DFT results

CdHg$_{4}$SeTe$_{4}$(010) surface (Imm2), 6.8 Å thick film by PET-OMAD-S+D3(BJ) (machine-learned potential) -> surface energy per unit area 0.42 J/m^2
V$_{4}$Fe$_{3}$CoPt$_{2}$Ni$_{6}$ (C2) by r²SCAN -> mean atomic volume 12.0 A^3/atom
two-layer pseudowollastonite (calcium metasilicate), $\mathrm{Nb_{Si}}$ center (site 1 of 2), 1 in every 6 substituted by r2SCAN0 -> calculated HOMO-LUMO energy gap ΔE$_{HL}$ 3.526 eV, total magnetic moment per cell 1 μB
Ba$_{3}$LaFe$_{2}$O$_{9}$ (P-3m1), $\mathrm{V_{Fe}}^{0}$ center, 30-atom cell, μ$_{i}$ = μ$_{i}$(pure element) by HSE06 (remark: doubtful: it includes the strain energy of another functional's geometry) -> E$_{form}$ 8.78 eV